3C-SiC (F-43m), Y on Si's site, neutral, 1 unpaired electron
functional: r²SCAN + T-matrix
remark: not checked against measurements; leaves out scattering by the defect's spin or reorientation
lowest resonant phonon-scattering frequency (sharp or broad, from the scattering phase shifts): 3.5 THz

reaction Ti(CH3)Cl3* → Ti(CH2)Cl3* + H* on Al-terminated γ-TiAl(110) precovered with 3.7 CH3CH(CH2)CH3 per nm², periodic surface cell of 1.37 square nanometres
functional: harmonic transition-state theory on r²SCAN+rVV10//rev-vdW-DF2
remark: the same calculation in rev-vdW-DF2 missed its lab check on clean surfaces' barriers; the barrier may be too high, as the path starts above the reactants' lowest state; the surface itself rearranges; the layer rearranges into a higher form than its reference, and a lower one may exist; may include a further rebuilding of the surface; any barrier to entering the layer is left out; the slab's lower magnetic state isn't used; may be too fast, as any rise to the separated fragments isn't counted
log10 of the reaction probability per collision from the gas (300 °C, if the layer doesn't block it): -6.4

beta-gallia (C2/m), point defect O$_{\mathrm{i}}$, total magnetization (μB): 0 for q = 0, 1 for q = -1, metastable minimum for q = 0
functional: HISS
remark: one charge is never the lowest (negative U)
mass-weighted displacement ΔQ between the charge states (0/-1): 6.21 amu^½ Å
largest displacement of an atom between the charge states (0/-1): 0.92 Å

Si$_{2}$Cl$_{6}$* → SiCl$_{2}$SiCl$_{3}$* + Cl* step on Si-terminated C54-TiSi$_{2}$(111) at an Cl precoverage of 8.8 nm⁻², periodic surface cell of 1.36 square nanometres
functional: RPBE//rev-vdW-DF2
remark: the surface itself rearranges; the layer rearranges into a lower form than its reference; the layer has a lower arrangement that the search missed; counts from the reactant's rearranged layer; the search may have missed a lower arrangement of the layer; may include a further rebuilding of the surface; the reactant is unbound in this method, so this means little
activation barrier from the adsorbed reactant: 3.07 eV

HfO2/SiO2 on Si(001), O atom (bonded to 3 Hf at 1.99 to 2.19 Å; 2.8 Å from the defect's centre; 2.9 Å into the amorphous HfO2 from the SiO2/HfO2 interface nearest the channel's upper face) at an O vacancy (charge 0; 4.5 Å into the amorphous HfO2 from the SiO2/HfO2 interface nearest the channel's upper face) in a stack
functional: PBEsol ΔSCF on HSE06 geometries
remark: atoms' shifts narrowly missed their lab check; one small model of the interface; a final state kept from drawing electrons into an empty level; includes this model's interface dipole
core-level O 1s binding-energy shift (relative to the mean line inside the amorphous SiO2 on the channel's upper face without the defect): -1.43 eV
initial-state part of the O 1s shift (relative to the mean line inside the amorphous SiO2 on the channel's upper face without the defect): -0.12 eV
final-state (screening) part of the O 1s shift (relative to the mean line inside the amorphous SiO2 on the channel's upper face without the defect): -1.31 eV

zinc-blende GaAs (F-43m), S on As's site next to a vacancy of Ga, net spin 2 μB at charge 0 and 1 μB at charge -1
functional: HISS
remark: the spin is unsure; the carrier changes its orbital on the way; such barriers missed their lab check, and real ones can be far lower
Marcus capture barrier (electron capture at charge 0): 0.92 eV
Marcus capture barrier (hole capture at charge -1): 0.01 eV

Ru$_{2}$Al$_{3}$ (I4/mmm), point defect Ca$_{\mathrm{Ru}}$, element-rich limits at μ$_{i}$ = μ$_{i}$(pure element) or where a vacancy formation energy reaches zero, other compounds neglected
functional: PBEsol on r²SCAN geometries
remark: not checked against measurements
solution energy (Ru-rich, Ca from bulk Ca): 3.31 eV
solution energy (Al-rich, Ca from bulk Ca): 1.64 eV

amorphous gallium-zinc oxide (1:2 Ga:Zn), O atom (bonded to 1 Ga and 2 Zn; to 2 Ga and 2 Zn without the defect; 2.06 Å from the defect) at an O vacancy holding one H (charge +1; as H on metal; the missing O was bonded to 1 Ga and 3 Zn; nearest metals Ga at 1.8 Å, Zn at 2.3 Å, Zn at 2.4 Å, Zn at 2.5 Å and Zn at 3.6 Å)
functional: HSE06 on r²SCAN geometries
remark: such values missed their lab check; a learned potential made the glass
quadrupole coupling C_Q of ¹⁷O: 5.47 MHz

amorphous In-Ga-Zn oxide (In:Ga:Zn = 1:1:4), Zn atom (with a share of the trapped electrons; neighbours O at 2.03, 2.14, 2.21 and 2.49 Å; nearest metal Zn at 2.58 Å; 1.62 Å from the defect) at an O vacancy (charge 0; the missing O was bonded to 3 Zn; nearest metals Zn at 1.6 Å, Zn at 1.7 Å, Zn at 2.1 Å, Zn at 3.0 Å and Zn at 3.0 Å)
functional: HSE06 ΔSCF on r²SCAN geometries
remark: not checked against measurements; a learned potential made the glass
core-level Zn 2p binding-energy shift (relative to its element's mean in the defect-free film): -0.19 eV

amorphous indium-gallium oxide (3:1 In:Ga), In atom (bonded to 6 O at 2.09 to 2.22 Å), pristine, quenched model 7
functional: r²SCAN
remark: such values missed their lab check, which had only other elements; a learned potential made the glass
quadrupole coupling C_Q of ¹¹⁵In: 159 MHz
field-gradient asymmetry η: 0.67

RuAl (Pm-3m), randomly placed interstitial B atoms, 11.8 per 100 lattice sites
functional: LDA on PBEsol geometries
density of states at the Fermi level: 0.25 states/(eV atom)

hexagonal gallium(III) nitride, point defect Ag$_{\mathrm{Ga}}$, charge +1, spin 3/2, about C3v symmetry, nucleus: Ga with 4 N at 1.94 to 1.95 Å, 5.52 Å from the atom with the most spin, mean of 3 alike
functional: HSE06
quadrupole coupling eQVzz/h of ⁶⁹Ga: 2.06 MHz
field-gradient asymmetry η: 0.73
net spin on the atom (in its Voronoi cell): -0.001 electrons
net p spin on the atom (in its PAW sphere): -0.001 electrons

amorphous In-Ga-Zn oxide (In:Ga:Zn = 2:1:2), Ga atom (bonded to 4 O; to 5 O without the defect; 3.87 Å from the defect) at interstitial H (charge +1; as a hydroxyl; nearest metals Zn at 2.5 Å, In at 2.7 Å, Zn at 2.7 Å, In at 2.8 Å and In at 3.5 Å)
functional: LAK on r²SCAN geometries
remark: such values missed their lab check; a learned potential made the glass; includes a lasting rearrangement of the glass; the sign means little, as η is near 1
quadrupole coupling C_Q of ⁷¹Ga: -20.1 MHz

the aqueous equilibrium [MoO2(C2O4)2]²⁻ + C2H2O4 ⇌ [MoO2(C2HO4)2(C2O4)]²⁻, ligand, in any protonation state: oxalate
functional: LC-ωPBE-D3(BJ)/SMD//B3LYP-D4 with no outer waters
remark: not checked against measurements, and ωB97M-V/SMD's mean absolute error on binding constants is 9.3 log units
log10 of the equilibrium constant at 25 °C: -4.7

amorphous indium-zinc oxide (1:5 In:Zn), Zn atom (neighbours O at 1.89, 1.91 and 1.94 Å; nearest metal Zn at 2.71 Å; 1.85 Å from the defect) at an O vacancy (charge +2; the missing O was bonded to 4 Zn; nearest metals Zn at 1.9 Å, Zn at 1.9 Å, Zn at 2.1 Å, Zn at 2.3 Å and Zn at 3.4 Å)
functional: HSE06 ΔSCF on r²SCAN geometries
remark: not checked against measurements; a learned potential made the glass; includes a lasting rearrangement of the glass; without the cell's charged background, about 0.2 eV higher per unit of positive charge
core-level Zn 2p binding-energy shift (relative to its element's mean in the defect-free film): 0.91 eV

O vacancy in a-InGaZnO$_{4}$, realization no. 8 of the 168-atom cell
functional: HSE06 (relaxed in HSE06) + transition-state theory with r²SCAN prefactors
remark: a learned potential made the glass; not checked against measurements; corrected for the glass's own relaxation; a lower path may be missing
log10 of the defect's diffusivity in cm²/s (charge +2, at 100 °C): -20.5
log10 of the defect's diffusivity in cm²/s (charge +2, at 200 °C): -16.5
log10 of the defect's diffusivity in cm²/s (charge +2, at 300 °C): -14.0
log10 of the defect's diffusivity in cm²/s (charge +2, at 400 °C): -12.1

gaseous Sn(OH)(iPr-amd), name: (N,N'-diisopropylacetamidinato)(hydroxo)tin
functional: PBE0-D3(BJ)//ωB97X-D3(BJ)
remark: not checked against measurements
vertical ionization energy: 7.55 eV
adiabatic ionization energy: 7.11 eV

aqueous Si(OSiH$_{3}$)(OH)$_{2}$-OH + H$_{3}$PO$_{4}$ + H$_{3}$O⁺ reaction (Si–O cleavage, SiO$_{2}$ cluster model), microsolvated by 3 additional H2O, c(preassociated etchant) = 1 mol/L, associative path
functional: r²SCAN-D4/SMD//B3LYP-D4
remark: this method missed its lab check
Gibbs energy barrier at 25 °C (largest rise from the reactants or any minimum reached first): 66.7 kJ/mol
log10 of the Eyring rate per bond in s⁻¹ (25 °C, 1 mol/L of preassociated etchant): 1.1

net deposition reaction 5 MoI$_{4}$(gas) + 16 SiH$_{2}$I$_{2}$(gas) = Mo$_{5}$Si$_{3}$(solid) + 13 SiI$_{4}$(gas) + 16 H$_{2}$(gas)
functional: RPBE//rev-vdW-DF2
remark: this method missed its lab check, putting depositions too far uphill
electronic reaction energy: -7.99 eV
reaction free energy with each gas at 1 bar (200 °C): -10.11 eV
reaction free energy with each gas at 1 bar (300 °C): -10.46 eV
reaction free energy with each gas at 1 bar (400 °C): -10.83 eV

niobium disilicide (NbSi$_{2}$) (P6$_{2}$22), nearest-neighbor C$_{\mathrm{i}}$–V$_{\mathrm{Nb}}$ pair, in a hole beside the vacant site
functional: r²SCAN
relaxation volume (243-site supercell): -0.7 Å³
distance from the defect atom to the nearest Si atom: 1.96 Å
distance from the C defect atom to the center of the vacant site: 2.64 Å
Bader charge of the C defect atom: -2.61 e

hydroxylated monoclinic HfO$_{2}$($\bar{1}$11) (2.3 terminal OH nm⁻², 2.3 bridging OH nm⁻²), etch step *Hf + *OH + HF(g) + HF(g) → *Hf-F + HF(g) + H2O(g) (HF turning OH into H2O, with a second HF as the proton's relay), in-plane supercell area: 1.31 nm2
functional: HSE06-D3(BJ)//r²SCAN+rVV10
remark: not checked against measurements
reaction energy (from the separated reactants to the separated products): -0.17 eV
reaction energy (from the separated reactants to the separated products, at the best site found): -0.52 eV
reaction energy (from the separated reactants to the adsorbed products, before desorption): -2.45 eV

dissociation of adsorbed cyclo[C(CH$_{3}$)(O)CHCCHCH] into cyclo[C(CH$_{3}$)(O)CHCCCH]* and H* on Rh(100)
functional: harmonic transition-state theory on RPBE//rev-vdW-DF2
log10 of the forward rate constant in s⁻¹ (200 °C): 7.7
log10 of the forward rate constant in s⁻¹ (300 °C): 8.7
log10 of the forward rate constant in s⁻¹ (400 °C): 9.4
log10 of the backward rate constant in s⁻¹ (300 °C, per site at unit coverages): 8.9

gaseous As(vinyl), name: vinylarsenic
functional: binary-encounter-Bethe (BEB) theory on Hartree-Fock orbitals with an ωB97M-V threshold
remark: this method missed its lab check
peak total electron-impact ionization cross section: 8.83 Å²

a shorted capacitor of wurtzite Al0.67Sc0.33N (0001) between Mo(110) electrodes, 8 cation planes thick, ordered alloy with zigzag chains of the rarer cation, bcc Mo strained to fit the film, abrupt single-domain model, with W in place of the metal of the electrode's first plane at its top interface
functional: PBEsol with a finer k-mesh on r²SCAN+rVV10 geometries
remark: not checked against measurements
energy difference between the polarities (polarized up minus down): -0.19 J/m²

Sc(N(CH$_{3}$)$_{2}$)3 + Cl → Sc(CH$_{3}$NCH$_{2}$)(N(CH$_{3}$)$_{2}$)2 + HCl in the gas phase
functional: ωB97X-D3(BJ)
Hirshfeld charge on the Sc in the first product: 0.60 e
Cl-H distance (new bond in the second product): 1.28 Å
Cl-H Mayer bond order (new bond in the second product): 0.99
Hirshfeld charge on the Cl in the second product: -0.13 e

bare a-Al$_{2}$O$_{3}$ surface, surface Al atom (bonded to 3 O, and to C of the adsorbate; level with the adsorbate-free surface's top heavy atom) beside reacted SiMe3(NMe2) (split into C4H12NSi (on Al and O) and CH3 (on Al)), surface coverage 0.90 nm⁻²
functional: r²SCAN ΔSCF on r²SCAN+rVV10 geometries
remark: its lab check passed, but had no case like this; one small patch, and a learned potential made the glass; other products may be lower
core-level Al 2p3/2 binding-energy shift (relative to the substrate's own line): -1.05 eV
initial-state part of the Al 2p3/2 shift (relative to the substrate's own line): -1.19 eV
final-state (screening) part of the Al 2p3/2 shift (relative to the substrate's own line): 0.14 eV

Hf diffusion in bulk Ru
functional: RPBE
remark: the same calculation in r2SCAN missed its lab check
migration barrier of the pair of substitutional Hf and a vacancy on Ru sites: 2.16 eV

loss of one H atom from adsorbed CH$_{2}$CC to the Hf/N-terminated HfN(100) surface, leaving CHCC* and H*
functional: harmonic transition-state theory on r²SCAN+rVV10//rev-vdW-DF2
remark: the same calculation in rev-vdW-DF2 missed its lab check on barriers
log10 of the forward rate constant in s⁻¹ (200 °C): 1.1
log10 of the forward rate constant in s⁻¹ (300 °C): 3.2
log10 of the forward rate constant in s⁻¹ (400 °C): 4.7
log10 of the backward rate constant in s⁻¹ (300 °C, per site at unit coverages): 3.4

a shorted capacitor of polar (Pca21) Hf0.5Zr0.5O2 (001) between Mo(110) electrodes, 8 cation planes thick, ordered alloy, bcc Mo strained to fit the film, abrupt single-domain model, polarization counted from cubic fluorite, with Ru in place of the metal of the electrode's first plane at its top interface, at the top electrode
functional: PBEsol with a finer k-mesh on r²SCAN+rVV10 geometries
remark: the same calculation in r2SCAN+rVV10 missed its lab check; an electrode reconstructed; includes any change in the interface's bonding
change in the electron barrier on polarization switching (pointing away from the electrode minus toward it): -0.70 eV

wet chemical oxidation of the Si-Si bond of SiF$_{3}$-SiH$_{2}$OH (Si cluster model) with aqueous H$_{2}$O$_{2}$, microsolvated by 3 additional H2O, c(etchant) = 1 mol/L, oxidation in multiple steps
functional: ωB97M-V/SMD//B3LYP-D4
remark: this method missed its lab check; in ωB97M-V/SMD it lies below a neighboring minimum, so is no barrier from that side
Gibbs energy of the second transition state relative to the separated reactants (H transfer, 25 °C): 21.2 kJ/mol

zinc-blende aluminium phosphide (F$\bar{4}$3m), point defect Zn$_{\mathrm{i}}$, charge state +2, free-carrier scattering neglected
functional: r²SCAN + T-matrix and Boltzmann transport
remark: this method missed its lab check on dopants that give free carriers; the defect's scattering is probably a little low
threshold defect concentration (lowering the lattice thermal conductivity at 300 K by 10%): 4.5e+18 cm⁻³
threshold defect concentration (lowering the lattice thermal conductivity at 300 K by 50%): 6.2e+19 cm⁻³

bare Ir(111) slab, surface Ir atom (bonded to H and 9 Ir; level with the adsorbate-free surface's top heavy atom; one of 2 alike) beside reacted SiH2(NHtBu)2 (split into C8H20N2Si (on Ir) and 2 × H (on Ir)), surface coverage 0.63 nm⁻²
functional: r²SCAN on r²SCAN+rVV10 geometries
remark: other products may be lower
Bader charge of Ir (ground state): -0.06 e
Bader charge of Ir (with the core hole, counting its charge): -0.21 e
range of the initial-state Ir 4f7/2 shifts over the like atoms (highest less lowest): 0.08 eV